According to DD-PBE0 on HSE06 geometries, Ni on Mg's site in MgO [Fm-3m] (charge 0, spin 1, about Oh symmetry) has a spin population summed over all Mg atoms of 0.01 electrons, a spin population summed over all Ni atoms of 1.76 electrons and a spin population summed over all O atoms of 0.23 electrons.